Computed values

Calculations on O interstitial in amorphous In-Ga-Zn-O (In:Ga:Zn = 2:3:1) (site hosting a peroxide anion at net defect charge 0, cation–O distances 2.09 Å (Ga), 2.26 and 2.42 Å (both In) for one atom, 2.18 and 2.28 Å (both In) for the other) with HSE06 (relaxed in HSE06) (remark: a learned potential made the glass; not checked against measurements, and a related check on crystals missed; one site in one model; includes a lasting rearrangement of the glass) yield a (0/2-) charge transition level above the VBM of 1.64 eV.
With LAK ΔSCF on r2SCAN geometries, we obtain for an O atom (neighbours Ga at 1.85 Å (which has 4 O), Zn at 2.04 Å (4 O), In at 2.11 Å (5 O), Zn at 2.26 Å (4 O); 3.52 Å from the defect) at an O vacancy (charge +2; the missing O was bonded to 1 In, 1 Ga and 1 Zn; nearest metals Ga at 1.8 Å, Zn at 2.1 Å, In at 2.4 Å, Zn at 3.3 Å and In at 3.4 Å) in amorphous In-Ga-Zn oxide (In:Ga:Zn = 5:1:3) (remark: not checked against measurements; a learned potential made the glass; without the cell's charged background, about 0.2 eV higher per unit of positive charge) an O 1s core-level binding energy shift relative to the O average in the defect-free film of 0.45 eV.
With r²SCAN, we obtain for the F_i–As_Si complex in 4H-SiC [P63mc] (4H polytype, 0 charge state, Si site with 4 C neighbors at 1.88–1.89 Å) a q_Bader(C) for one atom 3.0 Å from the defect center of -2.27 e, a q_Bader(Si) for one atom 3.1 Å from the defect center of 2.75 e, a C Bader charge (mean of 2 atoms, 3.3 Å from defect centre) of -2.70 e, a q_Bader(Si) for one atom 4.0 Å from the defect center of 2.74 e and a q_Bader(Si) for one atom 4.6 Å from the defect center of 2.75 e.
Calculations on an O atom (bonded to 4 In; 3.04 Å from the defect) at an O vacancy holding one H (charge +1; as H on metal; the missing O was bonded to 4 In; nearest metals In at 2.1 Å, In at 2.2 Å, In at 2.4 Å, In at 2.8 Å and Zn at 3.7 Å) in amorphous In-Zn oxide (In:Zn = 2:1) with r²SCAN (remark: such values missed their lab check; a learned potential made the glass; the structure isn't a minimum in HSE06) yield a ¹⁷O C_Q of 2.50 MHz and an electric-field-gradient (EFG) asymmetry η of 0.47.
Calculations on the point defect Mn_Ga in gallium aluminum arsenide Ga7AlAs8 [F-43m] (ordered alloy, Wyckoff position 4a, coordinated by 4 As at an average distance of 2.46 Å) with DD-RSH-CAM yield a r_min(Mn–As), charge state q = 0 of 2.52 angstrom, an off-centre displacement of the Mn atom at charge 0 of 0.04 angstrom, a r_min(Mn–As), charge state q = -1 of 2.53 angstrom and an off-centre displacement of the Mn atom at charge -1 of 0.03 angstrom.
Calculations on an In atom (bonded to 6 O; 2.57 Å from the defect) at an O vacancy with one H 4.0 Å away (charge -1; as H on metal; the missing O was bonded to 2 In and 1 Ga; the metals nearest to the vacant site are Zn at 1.7 Å, In at 2.0 Å, In at 2.5 Å, Zn at 3.0 Å and Ga at 3.5 Å) in a-InGaZnO4 model prepared by cooling at 270 K/ps with r²SCAN (remark: not checked against measurements; a learned potential made the glass; it may ionize in a larger cell; metals trap two of the electrons, and in HSE06 such forms are almost never as stable as charge +1; without the cell's charged background, about 0.2 eV higher per unit of positive charge; with the core hole its sign may differ) yield an initial-state indium 1s core-electron binding energy minus its mean value in the film without defects of -0.07 eV and an In 1s binding energy shift without final-state effects, relative to the same atom in the absence of the defect of -0.20 eV.
Calculations on an ordered monolayer of the phosphonic acid C12H24F3O3P (R-PO(OH)2 → RPO3H* + ½ H2, R = 12,12,12-trifluorododecyl) on bare Ni(111) with rev-vdW-DF2 (remark: this kind of calculation missed its lab check) yield a surface coverage that minimizes the energy per molecule (out of 3.21, 3.85 and 4.81) of 3.21 molecules/nm².
Calculations on the etch step (*O)Si(OH)3 + H2O(g) + NH3(g) → *OH + NH3(g) + Si(OH)4(g) (H2O breaking the last Si-O back bond, with NH3 as the proton's relay; once the site has reacted with 2 H2O) on SiO2 (amorphous, OH surface density 4.1/nm²) (scission of the 1.63 Å bond at the Si with starting Si-O bonds of 1.60, 1.61, 1.63 and 1.64 Å, in-plane cell area 1.45 nm²) with r2SCAN+rVV10 (remark: one patch of a glass that a learned potential made; one site of one small amorphous model; the reference surface relaxed to a lower form; the surface is metastable, as it has a lower form) yield a post-reaction outward dipole of the simulation cell minus that of the pre-reaction surface (any gas-phase product excluded) of -0.16 e Å.
With HSE06, we obtain for a near-interface O interstitial at Al2O3 on GaN(0001) (0.0 Å into the GaN from interface 2, the N face, (000-1), of GaN against Al2O3, bonded to 3 Ga at charge +2, bonded to 3 Al at charge -2, Fermi level at the VBM of GaN, against O2 molecules) (remark: one site in one model; its depth differs with its charge; not checked against measurements) a formation energy, charge state -2 of 4.08 eV.
Calculations on the Hf_Y–Ge_Y complex in cubic Y2O3 (charge -1, spin 1/2, on the Y site with 6 O at a mean 2.28 Å and the Y site with 6 O at a mean 2.28 Å, about C1 symmetry, nucleus: Y with 6 O at 2.27 to 2.33 Å, 3.3 Å from the atom with the most spin) with HSE06 (remark: the isotropic part lacks core polarization) yield a ⁸⁹Y hyperfine A-tensor eigenvalue of smallest magnitude of 0.24 MHz, a ⁸⁹Y HFC principal value (middle in magnitude) of -0.30 MHz and a largest-magnitude principal value of the ⁸⁹Y hyperfine tensor of -2.43 MHz.
Calculations on CH2C(CH2)NH on the (001) face of Al/Cu-terminated η2-CuAl in the b < c < a setting with rev-vdW-DF2 yield an adsorbate net charge from Bader charge analysis of -1.53 e, a ΔΦ_ads at an area of 1.23 nm² per adsorbate of -0.11 eV and a highest harmonic vibrational frequency of the adsorbate of 3324 1/cm.
With HSE06+D3(BJ), we obtain for S_O near the amorphous HfO2/WS2 monolayer heterointerface (layer: amorphous HfO2, distance from interface 1: 6.0 Å, bonded atoms: 3 Hf) (remark: one site in one model; a metastable level; this method missed its lab check) a Fermi level at the +2/+1 charge-state crossover, relative to the monolayer WS2 VBM of 1.20 eV, an adiabatic (+2/+1) trap level below the monolayer WS2 conduction band of 0.86 eV, an ε(+2/+1) − E_VBM, a-HfO2 of 2.51 eV and an energy from the +2/+1 transition level up to the amorphous HfO2 CBM of 3.05 eV.